Relaxed structures from a DFT study of interstitial Ni in Ga3AlP4 (P-43m)

They can include metastable forms and reference structures, such as a clean host or a free molecule. Learned potentials proposed many of the starting structures, and made any amorphous part.

A periodic cell (Al6Ga18NiP24, charge +1, atomic moments summing to 0.8 μB), relaxed in r2SCAN with forces of up to 0.14 eV/Å left:
49
Lattice="-5.4595 -5.4595 5.4595 -5.4595 5.4595 5.4595 -5.4595 0 -10.9189" pbc="T T T"
P -6.824 1.348 -6.835
Ga -8.158 -2.623 -5.465
Ga -8.198 2.693 -5.475
Al -5.459 0.02 -5.449
P -9.606 -4.09 -4.103
P -12.273 -1.378 -4.102
P -6.795 -1.341 -4.067
P -9.55 1.344 -4.094
P -12.287 4.07 -4.081
Ga -10.935 -2.697 -2.683
Ga -8.171 0.018 -2.723
Ga -2.731 -0.001 -2.734
Ga -10.863 2.747 -2.747
P -15.003 -1.361 -1.362
P -9.53 -1.354 -1.361
P -4.088 -1.358 -1.365
P -12.305 1.366 -1.395
P -6.815 1.389 -1.37
P -6.799 -4.07 -1.34
P -9.555 4.096 -1.338
Ga -8.171 -2.711 0.017
Al -10.853 0.011 0.02
Al -5.449 0.009 -0.006
Ga -8.159 2.741 0.013
Ni -13.312 0.408 0.402
P -9.541 -4.082 1.355
P -12.292 -1.397 1.356
P -6.805 -1.354 1.37
P -9.523 1.38 1.376
P -4.09 1.367 1.362
P -6.812 4.106 1.372
Ga -5.462 -2.742 2.727
Ga -8.157 0.011 2.733
Ga -2.732 -0.005 2.714
Ga -10.898 2.729 2.734
Ga -5.454 2.728 2.728
Ga -10.846 -2.729 2.769
Ga -13.601 -0.013 2.825
P -6.831 -4.098 4.087
P -4.109 -1.358 4.083
P -9.524 -1.334 4.106
P -6.813 1.374 4.101
Al -5.487 5.442 5.445
Ga -8.183 -2.739 5.457
Al -10.911 0.003 5.469
Al -5.466 -0.001 5.459
Ga -8.19 2.728 5.451
P -9.555 1.374 6.816
Ga -8.203 -0.01 8.147

A periodic cell (Al6Ga18NiP24, charge +1, atomic moments summing to 0.8 μB), relaxed in r2SCAN with forces of up to 0.18 eV/Å left:
49
Lattice="-5.4595 -5.4595 5.4595 -5.4595 5.4595 5.4595 -5.4595 0 -10.9189" pbc="T T T"
P -6.782 -1.336 -9.537
Ga -8.157 0.025 -8.187
P -9.531 -1.336 -6.845
P -6.789 1.386 -6.841
Ga -8.186 -2.724 -5.483
Al -10.854 0.032 -5.455
Al -5.454 -0.009 -5.483
Ga -8.136 2.743 -5.465
P -9.546 -4.089 -4.124
P -6.827 -1.361 -4.123
P -9.517 1.403 -4.104
Ga -10.894 -2.714 -2.762
Ga -8.176 0.005 -2.754
Ga -2.699 0.156 -2.781
Ga -13.601 0.025 -2.744
Ga -10.888 2.741 -2.728
P -9.537 -1.355 -1.394
P -4.108 -1.369 -1.418
P -14.95 -1.34 -1.366
P -12.261 1.388 -1.376
P -6.795 1.353 -1.39
P -9.532 4.11 -1.384
Ga -8.188 2.716 -0.054
Ga -8.174 -2.718 -0.039
Al -10.905 0.002 -0.029
Al -5.439 0.016 -0.001
P -9.574 -4.059 1.321
P -6.805 -1.367 1.331
P -9.545 1.369 1.337
P -4.052 1.374 1.336
P -6.839 4.104 1.325
P -12.261 -1.341 1.357
Ga -10.92 -2.712 2.72
Ga -5.443 -2.687 2.724
Ga -13.643 0.012 2.701
Ga -8.195 -0.025 2.683
Ga -10.947 2.712 2.687
Ga -5.331 2.74 2.738
Ni -7.721 3.231 3.209
P -6.788 -4.053 4.094
P -9.539 -1.367 4.077
P -12.277 1.348 4.092
P -6.825 1.339 4.064
Ga -8.156 -2.694 5.445
Al -10.872 0.01 5.44
Ga -8.123 2.707 5.567
P -6.796 -1.328 6.796
P -9.557 1.373 6.836
Al -10.903 -0.001 10.889

A periodic cell (Al6Ga18NiP24), relaxed in r2SCAN:
49
Lattice="-5.4595 -5.4595 5.4595 -5.4595 5.4595 5.4595 -5.4595 0 -10.9189" pbc="T T T"
P -6.83 1.325 -6.84
Ga -8.203 -2.766 -5.465
Al -5.473 -0.031 -5.462
Ga -8.234 2.657 -5.49
P -9.558 -4.128 -4.092
P -6.841 -1.398 -4.106
P -9.575 1.317 -4.091
P -4.111 1.328 -4.089
Ga -10.926 -2.759 -2.735
Ga -5.473 -2.739 -2.726
Ga -8.198 -0.039 -2.732
Ga -2.729 -0.034 -2.737
Ga -10.934 2.694 -2.731
Ga -5.482 2.688 -2.73
P -9.567 -1.394 -1.366
P -4.092 -1.391 -1.368
P -12.291 1.332 -1.361
P -6.842 1.331 -1.362
P -9.572 4.057 -1.364
Ga -8.225 -2.757 0.013
Al -10.943 -0.044 0.007
Al -5.469 -0.035 -0.009
Ga -8.214 2.688 -0.003
P -12.327 -1.427 1.321
P -6.84 4.056 1.35
P -6.826 -1.406 1.352
P -9.578 1.306 1.393
P -4.113 1.32 1.37
Ga -5.461 -2.769 2.717
Ga -13.669 -0.052 2.733
Ga -8.165 -0.041 2.741
Ga -2.737 -0.045 2.724
Ga -5.47 2.705 2.72
Ni -11.071 -0.181 2.813
P -6.824 -4.132 4.087
P -9.536 -1.4 4.102
P -4.106 -1.402 4.089
P -12.3 1.35 4.097
P -6.823 1.344 4.097
P -4.106 4.067 4.082
Al -10.93 -0.035 5.446
Ga -8.192 -2.794 5.472
Al -5.473 -0.039 5.453
Ga -8.2 2.696 5.457
Al -5.462 5.427 5.459
P -6.835 -1.4 6.819
P -9.561 1.325 6.813
P -6.83 4.058 6.817
Ga -8.192 -0.031 8.185

A periodic cell (Al6Ga18NiP24), relaxed in r2SCAN with forces of up to 0.11 eV/Å left:
49
Lattice="-5.4595 -5.4595 5.4595 -5.4595 5.4595 5.4595 -5.4595 0 -10.9189" pbc="T T T"
Ga -8.18 -0.031 -8.175
P -9.546 -1.379 -6.796
P -6.812 1.326 -6.798
Ga -8.171 -2.718 -5.426
Al -10.897 -0.002 -5.431
Al -5.437 0.014 -5.42
Ga -8.181 2.732 -5.356
P -9.517 -4.108 -4.071
P -12.256 -1.393 -4.099
P -6.801 -1.363 -4.067
P -9.546 1.347 -4.051
P -12.266 4.082 -4.085
Ga -10.831 -2.744 -2.688
Ga -8.158 -0.004 -2.695
Ga -2.714 -0.016 -2.708
Ga -13.607 0.067 -2.705
Ga -10.901 2.741 -2.704
Ga -5.438 2.723 -2.693
Ni -13.192 -2.269 -2.24
P -9.511 -1.368 -1.325
P -4.082 -1.375 -1.346
P -12.251 1.39 -1.323
P -6.809 1.364 -1.333
P -9.546 4.101 -1.335
Ga -8.156 -2.73 0.042
Al -16.35 -0.002 0.032
Al -10.918 -0.025 0.017
Al -5.445 -0.011 0.023
Ga -8.192 2.72 0.021
P -9.531 -4.09 1.399
P -12.263 -1.364 1.423
P -6.798 -1.37 1.402
P -9.548 1.344 1.381
P -4.078 1.357 1.386
P -6.823 4.081 1.377
Ga -8.177 -0.01 2.75
Ga -10.899 2.717 2.749
Ga -5.469 2.715 2.746
Ga -5.442 -2.75 2.759
Ga -13.625 0.001 2.779
P -6.803 -4.121 4.112
P -9.537 -1.371 4.118
P -6.815 1.345 4.118
P -12.258 1.366 4.133
P -4.118 4.085 4.112
Ga -8.172 -2.748 5.459
Al -10.903 -0.019 5.486
Ga -8.174 2.719 5.472
P -9.539 1.357 6.84

A periodic cell (Al6Ga18NiP24, charge -1, atomic moments summing to 0.4 μB), relaxed in r2SCAN with forces of up to 0.11 eV/Å left:
49
Lattice="-5.4595 -5.4595 5.4595 -5.4595 5.4595 5.4595 -5.4595 0 -10.9189" pbc="T T T"
Ga -8.184 0.023 -8.169
P -9.568 -1.316 -6.806
P -6.826 1.391 -6.807
Al -10.903 -5.436 -5.451
Al -5.462 0.02 -5.458
Ga -8.206 -2.675 -5.44
Al -10.933 0.02 -5.419
Ga -8.191 2.77 -5.449
P -9.547 -4.071 -4.085
P -6.814 -1.344 -4.089
P -9.555 1.382 -4.062
Ga -10.93 -2.709 -2.731
Ga -5.448 -2.717 -2.728
Ga -13.633 0.012 -2.733
Ni -11.071 -0.042 -2.748
Ga -8.159 0.029 -2.72
Ga -2.723 0.021 -2.73
Ga -10.919 2.791 -2.717
P -6.805 -4.08 -1.36
P -15.005 -1.336 -1.362
P -9.544 -1.334 -1.369
P -4.093 -1.345 -1.362
P -6.809 1.406 -1.351
P -9.537 4.136 -1.353
P -12.29 1.424 -1.349
Ga -8.186 -2.736 0.006
Al -10.915 0.038 -0.023
Al -5.467 0.014 0.004
Ga -8.178 2.756 0.008
P -9.558 -4.08 1.375
P -6.827 -1.357 1.368
P -12.27 -1.324 1.353
P -1.368 -1.324 1.363
P -9.542 1.388 1.364
P -4.113 1.365 1.379
P -6.809 4.113 1.369
Ga -10.916 -2.698 2.723
Ga -5.454 -2.702 2.739
Ga -13.635 0.024 2.726
Ga -8.177 0.03 2.738
Ga -5.456 2.748 2.744
P -6.813 -4.084 4.089
P -9.554 -1.345 4.091
P -6.821 1.394 4.115
Ga -8.233 -2.768 5.429
Al -10.902 0.028 5.47
Ga -8.192 2.755 5.467
P -6.862 -1.39 6.785
P -9.545 1.394 6.837

A periodic cell (Al6Ga18NiP24, charge -1, atomic moments summing to 0.4 μB), relaxed in r2SCAN with forces of up to 0.14 eV/Å left:
49
Lattice="-5.4595 -5.4595 5.4595 -5.4595 5.4595 5.4595 -5.4595 0 -10.9189" pbc="T T T"
Al -5.458 0 -10.91
Ga -8.18 0.011 -8.184
P -6.825 1.378 -6.816
Ga -8.217 -2.744 -5.467
Al -10.913 0.01 -5.454
Ga -8.189 2.74 -5.456
Al -5.465 0.02 -5.443
P -9.563 -4.101 -4.083
P -12.273 -1.364 -4.093
P -6.823 -1.383 -4.1
P -9.565 1.391 -4.097
Ni -5.736 0.263 -2.919
Ga -10.915 -2.725 -2.723
Ga -13.641 0.008 -2.727
Ga -8.2 0.041 -2.736
Ga -2.696 0.013 -2.731
Ga -10.932 2.742 -2.724
P -9.546 -1.342 -1.375
P -4.104 -1.345 -1.393
P -12.282 1.367 -1.358
P -9.576 4.13 -1.364
P -6.825 -4.099 -1.345
P -6.845 1.413 -1.294
Ga -8.179 -2.684 -0.009
Al -10.907 0.003 0.003
Al -5.458 0.016 -0.02
Ga -8.238 2.796 0.027
P -9.519 -4.089 1.369
P -6.796 -1.353 1.362
P -12.287 -1.342 1.361
P -9.542 1.355 1.369
P -4.083 1.365 1.364
P -6.808 4.094 1.374
Ga -10.925 -2.687 2.739
Ga -5.449 -2.736 2.731
Ga -13.641 0.005 2.742
Ga -8.17 -0.001 2.722
Ga -10.925 2.715 2.728
Ga -5.448 2.714 2.732
P -6.808 -4.08 4.114
P -9.535 -1.354 4.098
P -4.096 -1.361 4.093
P -6.814 1.365 4.1
P -4.094 4.095 4.094
Ga -8.18 -2.73 5.468
Al -10.917 -0.005 5.459
Ga -8.198 2.721 5.451
P -9.55 1.36 6.829
P -6.831 4.089 6.821

A periodic cell (Al6Ga18NiP24, charge -2), relaxed in r2SCAN with forces of up to 0.11 eV/Å left:
49
Lattice="-5.4595 -5.4595 5.4595 -5.4595 5.4595 5.4595 -5.4595 0 -10.9189" pbc="T T T"
P -6.826 -1.334 -9.548
Ga -8.192 0.006 -8.164
P -6.817 1.362 -6.818
Ga -8.121 2.821 -5.48
Ga -8.197 -2.65 -5.436
Al -10.896 0.039 -5.398
Al -5.467 0.01 -5.448
P -9.528 -4.093 -4.106
P -12.254 -1.334 -4.051
P -6.815 -1.338 -4.065
P -9.489 1.433 -4.141
P -4.091 1.366 -4.077
Ga -10.893 -2.733 -2.722
Ga -13.646 0.026 -2.708
Ga -8.172 0.036 -2.716
Ga -2.722 0.012 -2.72
Ga -10.889 2.796 -2.726
Ni -10.703 0.291 -2.574
P -9.552 -1.363 -1.359
P -4.094 -1.365 -1.351
P -12.306 1.408 -1.351
P -6.806 1.393 -1.344
P -9.534 4.137 -1.338
Ga -8.17 -2.752 0.016
Al -16.36 0.005 0.014
Al -10.906 0.042 -0.024
Al -5.462 0.01 0.013
Ga -8.173 2.739 0.012
P -6.816 -1.378 1.376
P -12.235 -1.311 1.374
P -9.539 1.382 1.373
P -4.104 1.359 1.376
P -6.802 4.091 1.378
Ga -10.896 -2.719 2.744
Ga -13.634 0.013 2.726
Ga -8.183 0.01 2.742
Ga -10.909 2.726 2.744
Ga -5.456 2.713 2.747
Ga -5.459 -2.73 2.751
P -6.821 -4.098 4.106
P -9.529 -1.383 4.119
P -4.121 -1.323 4.12
P -12.258 1.358 4.11
P -6.827 1.37 4.121
Ga -8.167 -2.748 5.492
Al -10.897 0.005 5.471
Ga -8.189 2.734 5.471
P -9.555 1.387 6.831
P -9.554 -1.348 9.554

A periodic cell (Al6Ga18NiP24, charge -2), relaxed in r2SCAN with forces of up to 0.10 eV/Å left:
49
Lattice="-5.4595 -5.4595 5.4595 -5.4595 5.4595 5.4595 -5.4595 0 -10.9189" pbc="T T T"
P -6.802 1.36 -6.865
Ga -8.175 -2.648 -5.503
Al -5.465 0.005 -5.489
Ga -8.183 2.716 -5.491
P -9.564 -4.065 -4.087
P -6.818 -1.341 -4.101
P -9.547 1.355 -4.113
P -4.099 1.361 -4.106
Ga -2.72 0.01 -2.76
Ga -10.892 2.817 -2.799
Ga -10.932 -2.659 -2.745
Ga -8.21 -0.006 -2.734
Ga -5.484 2.705 -2.75
P -6.819 -4.083 -1.375
P -15.003 -1.365 -1.366
P -4.094 -1.365 -1.395
P -12.219 1.414 -1.442
P -6.829 1.351 -1.368
P -9.543 4.114 -1.372
P -9.569 -1.347 -1.349
Ni -13.897 0.383 -0.32
Ga -8.199 -2.741 -0.012
Al -10.978 0.019 -0.034
Al -5.459 0 -0.018
Ga -8.199 2.701 -0.015
P -6.828 -1.373 1.343
P -12.309 -1.35 1.339
P -1.374 -1.331 1.311
P -9.576 1.358 1.346
P -4.099 1.365 1.329
P -6.826 4.075 1.329
Ga -5.463 -2.723 2.716
Ga -13.659 0.019 2.71
Ga -8.202 0.005 2.708
Ga -2.721 0.011 2.697
Ga -10.915 2.72 2.714
Ga -5.458 2.722 2.697
P -6.831 -4.079 4.072
P -9.572 -1.384 4.068
P -4.11 -1.32 4.057
P -6.835 1.364 4.068
Al -5.454 -5.436 5.431
Ga -8.203 -2.727 5.433
Al -10.923 0.003 5.434
Al -5.462 0.014 5.447
Ga -8.193 2.731 5.423
P -6.843 -1.333 6.795
P -9.578 1.389 6.784
Ga -8.2 0.034 8.14

A periodic cell (Al6Ga18NiP24, charge +2, atomic moments summing to 1.5 μB), relaxed in r2SCAN with forces of up to 0.34 eV/Å left:
49
Lattice="-5.4595 -5.4595 5.4595 -5.4595 5.4595 5.4595 -5.4595 0 -10.9189" pbc="T T T"
P -6.809 1.35 -6.837
Ga -8.179 -2.607 -5.492
Ga -8.187 2.661 -5.463
Al -5.459 0.026 -5.434
P -9.596 -4.08 -4.079
P -12.271 -1.372 -4.104
P -6.807 -1.36 -4.079
P -9.556 1.346 -4.076
P -12.289 4.083 -4.081
Ga -10.845 2.793 -2.756
Ga -10.947 -2.655 -2.658
Ga -5.433 -2.716 -2.716
Ga -8.163 0.018 -2.722
Ga -2.722 -0.013 -2.725
P -6.799 -4.075 -1.357
P -14.978 -1.36 -1.352
P -9.507 -1.354 -1.353
P -4.083 -1.354 -1.355
P -12.288 1.361 -1.394
P -6.811 1.387 -1.365
P -9.553 4.095 -1.308
Ga -8.164 -2.724 0.02
Al -10.834 0.013 0.009
Al -5.445 0.008 0.006
Ga -8.155 2.728 0.023
Ni -13.45 0.286 0.269
P -9.531 -4.084 1.367
P -12.291 -1.388 1.353
P -6.808 -1.355 1.366
P -9.534 1.383 1.385
P -4.084 1.374 1.364
P -6.804 4.107 1.373
Ga -5.464 -2.733 2.724
Ga -8.158 0.006 2.725
Ga -2.73 0.008 2.715
Ga -5.459 2.718 2.716
Ga -10.826 -2.746 2.796
Ga -13.619 -0.02 2.843
P -6.823 -4.091 4.09
P -9.518 -1.332 4.113
P -4.119 -1.338 4.073
P -6.815 1.382 4.099
Al -5.494 5.437 5.439
Ga -8.18 -2.741 5.462
Al -10.91 0.004 5.466
Al -5.469 0.013 5.46
Ga -8.187 2.726 5.453
P -9.561 1.381 6.816
Ga -8.197 0.003 8.12

A periodic cell (Al6Ga18NiP24), relaxed in r2SCAN:
49
Lattice="-5.4595 -5.4595 5.4595 -5.4595 5.4595 5.4595 -5.4595 0 -10.9189" pbc="T T T"
P -6.809 1.36 -6.843
Al -10.896 -5.441 -5.473
Ga -8.177 -2.712 -5.473
Al -5.443 0.004 -5.473
Ga -8.173 2.709 -5.473
P -9.573 -4.065 -4.085
P -6.806 -1.361 -4.108
P -9.544 1.363 -4.105
Ga -10.895 2.754 -2.759
Ga -10.924 -2.694 -2.715
Ga -8.173 0.003 -2.744
Ga -2.714 0.01 -2.746
P -14.985 -1.353 -1.376
P -4.076 -1.353 -1.379
P -9.538 -1.347 -1.37
P -12.258 1.372 -1.399
P -6.813 1.369 -1.377
P -9.537 4.1 -1.379
Ga -8.174 -2.721 -0.019
Al -10.912 0.013 -0.01
Al -5.443 0.008 -0.014
Ga -8.174 2.737 -0.015
Ni -13.636 0.115 0.052
P -9.537 -4.087 1.345
P -12.268 -1.37 1.349
P -6.812 -1.355 1.346
P -4.076 1.374 1.347
P -6.811 4.109 1.345
P -9.542 1.377 1.35
Ga -10.892 -2.73 2.729
Ga -5.451 -2.719 2.712
Ga -13.638 0.016 2.724
Ga -8.172 0.014 2.71
Ga -2.714 0.002 2.707
Ga -10.898 2.741 2.717
Ga -5.449 2.737 2.708
P -6.807 -4.087 4.076
P -4.08 -1.362 4.072
P -9.531 -1.348 4.08
P -12.266 1.378 4.074
P -6.808 1.373 4.082
Ga -8.171 -2.724 5.44
Al -10.905 0.01 5.439
Al -5.441 0.004 5.439
Ga -8.173 2.738 5.443
P -6.808 -1.358 6.8
P -9.548 1.381 6.805
P -6.806 4.106 6.799
Ga -8.174 0.014 8.15

A periodic cell (Al6Ga18NiP24, charge +1, atomic moments summing to 0.9 μB), relaxed in r2SCAN with forces of up to 0.14 eV/Å left:
49
Lattice="-5.4595 -5.4595 5.4595 -5.4595 5.4595 5.4595 -5.4595 0 -10.9189" pbc="T T T"
P -6.807 1.362 -6.844
Ga -8.162 -2.664 -5.474
Al -5.444 0.011 -5.471
Ga -8.185 2.69 -5.48
P -9.567 -4.073 -4.104
P -6.796 -1.349 -4.096
P -9.542 1.355 -4.107
Ga -10.882 2.754 -2.786
Ga -10.933 -2.685 -2.705
Ga -8.171 0.007 -2.739
Ga -2.713 0.002 -2.742
P -6.8 -4.069 -1.38
P -4.079 -1.351 -1.377
P -9.534 -1.35 -1.367
P -12.256 1.384 -1.388
P -6.811 1.375 -1.385
P -9.551 4.098 -1.38
Ga -8.169 -2.717 -0.011
Al -10.866 0.033 -0.001
Al -5.443 0.01 -0.015
Al -0.027 0.005 -0.019
Ni -13.637 0.077 0.026
Ga -8.165 2.741 -0.023
P -9.526 -4.094 1.34
P -12.259 -1.37 1.347
P -6.807 -1.351 1.349
P -6.814 4.11 1.343
P -9.52 1.391 1.359
P -4.077 1.371 1.35
Ga -10.854 -2.758 2.74
Ga -5.456 -2.719 2.713
Ga -8.166 0.01 2.712
Ga -2.723 0.005 2.713
Ga -10.889 2.744 2.717
Ga -5.471 2.718 2.687
Ga -13.608 -0.007 2.761
P -6.818 -4.079 4.075
P -4.093 -1.354 4.077
P -9.533 -1.343 4.082
P -6.811 1.378 4.081
Ga -8.183 -2.726 5.443
Al -10.906 0.008 5.444
Al -5.453 0.012 5.438
Ga -8.179 2.737 5.438
P -6.809 -1.359 6.802
P -9.551 1.388 6.806
P -6.824 4.097 6.812
Ga -8.193 0.004 8.13
P -9.548 -1.359 9.537

A periodic cell (Al12Ga36NiP48, charge +2, atomic moments summing to 1.5 μB), relaxed in r2SCAN with forces of up to 0.23 eV/Å left:
97
Lattice="5.4595 10.9189 5.4595 5.4595 5.4595 -10.9189 -5.4595 10.9189 -5.4595" pbc="T T T"
P 1.357 17.739 -14.996
Ga 2.714 16.397 -13.559
P 4.09 12.289 -12.284
P 1.354 14.992 -12.271
P 4.101 23.214 -12.274
Ga 2.737 13.649 -10.906
Al 0.009 16.382 -10.911
Al 5.468 16.371 -10.903
Ga 2.728 19.11 -10.907
P 4.085 9.567 -9.568
P -1.382 15.021 -9.555
P 6.823 17.746 -9.551
P 4.092 20.475 -9.553
P 1.357 12.273 -9.548
P 4.094 15.01 -9.549
P 1.362 17.744 -9.55
P 6.815 23.188 -9.543
Ga 5.407 8.253 -8.15
Ga 2.733 10.929 -8.178
Ga 5.459 13.649 -8.184
Ga 0.041 13.71 -8.233
Ga 2.735 16.382 -8.195
Ga 8.177 16.379 -8.185
Ga 5.457 19.109 -8.192
Ga 2.727 21.84 -8.193
Ga 5.453 24.56 -8.189
P 4.102 6.81 -6.827
P 1.377 9.537 -6.833
P 6.838 9.56 -6.824
P -1.359 12.27 -6.825
P 4.099 12.283 -6.821
P 1.367 15.019 -6.808
P 6.821 15.014 -6.824
P 4.094 17.74 -6.828
P 1.366 20.475 -6.83
P 6.826 20.471 -6.828
P 4.094 23.199 -6.825
Al 0.006 5.446 -5.453
Ga 2.742 8.19 -5.454
Al 0.066 10.928 -5.471
Al 5.455 10.919 -5.453
Ga 2.739 13.649 -5.457
Ga 8.174 13.646 -5.459
Ga -2.72 13.73 -5.461
Al 0.002 16.393 -5.453
Al 5.454 16.377 -5.463
Ga 2.728 19.105 -5.478
Ga 8.178 19.107 -5.457
Al 5.463 21.836 -5.473
Ni -2.738 10.978 -5.419
Al 10.856 16.379 -5.448
P 1.365 6.828 -4.101
P -1.373 9.561 -4.1
P 4.095 9.552 -4.093
P 1.376 12.288 -4.085
P 6.819 12.283 -4.097
P -1.349 15.023 -4.076
P 4.095 15.016 -4.096
P 9.541 15.002 -4.086
P 6.82 17.74 -4.099
P 1.375 17.759 -4.085
P 4.108 20.457 -4.112
Ga -0.049 19.095 -2.772
Ga 2.742 21.844 -2.824
Ga -2.723 5.451 -2.725
Ga 2.732 5.477 -2.726
Ga 0.037 8.178 -2.697
Ga 5.46 8.191 -2.728
Ga 2.741 10.918 -2.723
Ga 0.013 13.647 -2.721
Ga 5.457 13.649 -2.731
Ga 2.726 16.37 -2.73
Ga 8.18 16.381 -2.73
Ga 5.464 19.102 -2.732
P 1.355 4.101 -1.375
P 4.099 6.826 -1.36
P 1.373 9.561 -1.359
P 4.098 12.287 -1.365
P 1.369 15.014 -1.36
P 6.823 15.014 -1.369
P 4.111 17.727 -1.372
P 1.391 20.488 -1.352
P -1.347 12.292 -1.345
Al 0.002 5.473 0.002
Ga 2.731 8.183 0.001
Al 5.457 10.914 -0.016
Ga 2.731 13.643 0.002
Ga 8.192 13.651 -0.015
Al -0.002 16.368 -0.003
Ga 2.721 19.033 -0.01
P 6.811 12.295 1.347
P 1.364 6.829 1.365
P 4.085 9.57 1.36
P 4.093 15.012 1.365
Ga 2.728 5.476 2.729
Ga 5.453 13.646 2.726
P 4.089 12.29 4.09

A periodic cell (Al12Ga36NiP48), relaxed in r2SCAN with forces of up to 0.16 eV/Å left:
97
Lattice="5.4595 10.9189 5.4595 5.4595 5.4595 -10.9189 -5.4595 10.9189 -5.4595" pbc="T T T"
P 1.297 17.776 -14.98
Ga 2.728 10.925 -13.648
Ga 2.723 16.397 -13.611
P 4.09 12.28 -12.268
P 1.361 15.006 -12.29
P 4.098 17.754 -12.271
P 4.097 23.208 -12.271
Al 5.456 5.47 -10.9
Ga 2.733 8.187 -10.918
Al 0.003 10.916 -10.916
Ga 2.719 13.648 -10.913
Al 0.004 16.374 -10.922
Al 5.453 16.383 -10.909
Ga 2.728 19.109 -10.907
Al 5.456 21.834 -10.912
P 4.088 9.563 -9.552
P 6.819 12.289 -9.554
P -1.373 15.023 -9.553
P 4.088 15.013 -9.553
P 1.355 17.744 -9.554
P 6.817 23.206 -9.556
P 1.346 12.293 -9.542
P 4.089 20.477 -9.547
Ga 2.733 5.465 -8.19
Ga -0.001 8.19 -8.188
Ga 2.72 10.923 -8.187
Ga 0.007 13.682 -8.179
Ga 5.456 13.65 -8.185
Ga 2.727 16.381 -8.19
Ga 8.183 16.386 -8.188
Ga 5.458 19.11 -8.187
Ga 2.728 21.844 -8.182
Ga 5.452 24.565 -8.191
Ga 5.439 8.236 -8.143
P 4.095 6.827 -6.815
P 1.361 9.555 -6.827
P 6.837 9.577 -6.804
P -1.36 12.281 -6.846
P 4.093 12.281 -6.823
P 1.371 15.029 -6.804
P 6.821 15.018 -6.824
P 4.098 17.739 -6.826
P 1.363 20.478 -6.821
P 6.828 20.476 -6.825
P 4.097 23.204 -6.814
Ga 2.726 2.73 -5.456
Al 0.003 5.46 -5.457
Ga 2.722 8.192 -5.459
Al 0.01 10.917 -5.459
Ga 2.733 13.645 -5.454
Ga 8.181 13.648 -5.455
Al 5.46 16.379 -5.455
Ga 2.732 19.104 -5.465
Al 5.454 10.924 -5.447
Ga -2.738 13.684 -5.441
Al -0.004 16.388 -5.446
Ni -2.52 11.236 -5.147
P 1.353 6.838 -4.093
P -1.359 9.536 -4.095
P 4.087 9.556 -4.092
P 1.358 12.288 -4.098
P 6.817 12.287 -4.089
P -1.363 15.022 -4.083
P 4.095 15.015 -4.095
P 9.548 15.011 -4.096
P 6.823 17.748 -4.095
P 1.366 17.753 -4.089
P 4.096 20.465 -4.104
Ga 2.739 21.838 -2.753
Ga 2.722 5.47 -2.73
Ga 0.008 8.19 -2.695
Ga 5.457 8.193 -2.726
Ga 2.73 10.931 -2.732
Ga -0.002 13.648 -2.727
Ga 5.458 13.653 -2.724
Ga 2.731 16.376 -2.73
Ga -0.003 19.118 -2.722
P 1.362 4.095 -1.375
P 4.095 6.826 -1.362
P 1.371 9.575 -1.355
P 4.094 12.288 -1.361
P 1.361 15.018 -1.365
P 6.828 15.02 -1.365
P 4.101 17.735 -1.371
P 1.379 20.492 -1.348
Al 0.005 5.454 0.004
Ga 2.729 8.19 0.003
Al 5.456 10.921 0.001
Ga 2.729 13.654 0.002
Ga 2.741 19.086 0.002
P 4.09 9.563 1.366
P 1.361 12.291 1.362
P 6.816 12.285 1.365
P 4.094 15.021 1.366
Ga 2.733 5.473 2.732
Ga 5.452 13.646 2.731
P 4.096 12.279 4.096

A periodic cell (Al12Ga36NiP48, charge -1, atomic moments summing to 0.3 μB), relaxed in r2SCAN:
97
Lattice="5.4595 10.9189 5.4595 5.4595 5.4595 -10.9189 -5.4595 10.9189 -5.4595" pbc="T T T"
P 1.362 17.767 -15.008
Ga -0.005 13.652 -13.645
Ga 2.725 16.38 -13.639
P 4.091 12.282 -12.266
P 1.355 15.021 -12.281
P 4.089 23.204 -12.276
Ga 2.737 8.192 -10.92
Al 0.011 10.918 -10.922
Al 5.456 10.914 -10.914
Ga 2.727 13.655 -10.924
Al -0.002 16.382 -10.918
Ga 2.729 19.111 -10.926
P 4.095 9.558 -9.55
P 1.375 12.286 -9.57
P -1.366 15.024 -9.56
P 4.094 15.02 -9.559
P 1.365 17.75 -9.562
P 4.093 20.478 -9.558
P 6.82 23.211 -9.556
Ga 2.735 5.467 -8.184
Ga 0.008 8.192 -8.188
Ga 5.448 8.195 -8.162
Ga -2.722 10.922 -8.201
Ga 2.728 10.92 -8.189
Ga 8.187 10.923 -8.187
Ga 5.456 13.647 -8.19
Ga 0.015 13.652 -8.21
Ga 2.725 16.38 -8.191
Ga 5.46 19.109 -8.188
Ga 2.729 21.844 -8.189
P 4.086 6.831 -6.805
P 1.357 9.568 -6.822
P 6.823 9.571 -6.817
P -1.363 12.303 -6.83
P 4.091 12.288 -6.821
P 1.361 15.021 -6.829
P 6.822 15.018 -6.828
P 4.094 17.742 -6.825
P 1.361 20.478 -6.827
P 6.828 20.476 -6.828
P 4.096 23.203 -6.817
Ga 2.73 2.733 -5.457
Al 0.003 5.465 -5.461
Ga 2.722 8.198 -5.461
Al -5.432 10.924 -5.455
Ni -2.723 10.916 -5.451
Al -0.023 10.92 -5.464
Al 5.459 10.926 -5.46
Ga -2.731 13.67 -5.461
Ga 2.722 13.651 -5.464
Ga 8.194 13.657 -5.458
Al 0.002 16.375 -5.466
Al 5.459 16.377 -5.46
Ga 2.733 19.111 -5.465
P 1.365 6.833 -4.103
P -1.356 9.549 -4.082
P 4.093 9.562 -4.097
P 1.352 12.288 -4.106
P 6.822 12.294 -4.099
P -1.364 15.024 -4.095
P 4.091 15.015 -4.097
P 9.56 15.027 -4.097
P 1.371 17.739 -4.114
P 6.825 17.745 -4.101
P 4.105 20.474 -4.104
Ga -0.001 2.733 -2.726
Ga -2.728 5.467 -2.728
Ga 2.725 5.461 -2.735
Ga 0.005 8.167 -2.711
Ga 5.456 8.186 -2.731
Ga 2.722 10.925 -2.735
Ga 0 13.651 -2.731
Ga 5.461 13.651 -2.724
Ga 2.734 16.385 -2.728
Ga 0.001 19.087 -2.739
P 1.359 4.106 -1.367
P 4.092 6.823 -1.364
P 1.364 9.559 -1.367
P -1.362 12.289 -1.365
P 4.094 12.285 -1.363
P 1.365 15.02 -1.366
P 6.826 15.022 -1.363
P 4.099 17.751 -1.363
P 1.361 20.474 -1.378
Ga 2.73 8.191 -0.002
Al 0 10.92 -0.004
Al 5.461 10.921 0.003
Ga 2.731 13.651 0
Al 0.002 16.382 0.001
Ga 2.731 19.103 0
P 1.363 6.828 1.358
P 4.096 9.556 1.367
P 1.363 12.286 1.362
P 6.82 12.293 1.364
P 4.096 15.022 1.362
Ga 2.737 10.926 2.736
P 4.107 12.287 4.104
